{"formula": "BN", "sg": "F-43m", "case": "B on N's site, charge 0, spin 1, about Cs symmetry, nucleus: B with 3 N at 1.53 to 1.57 Å and 1 B at 1.66 Å, 1.66 Å from the atom with the most spin", "xc": "DD-PBE0 on HSE06 geometries", "remark": "the ground state is unsure", "isotropic component of the boron-11 hyperfine interaction [MHz]": 28.3, "¹¹B anisotropic hyperfine constant b (A∥ = a + 2b) [MHz]": 8.47, "nuclear quadrupole coupling constant of ¹¹B [MHz]": -0.94, "N↑ − N↓ in the atom's Voronoi cell [electrons]": 0.145}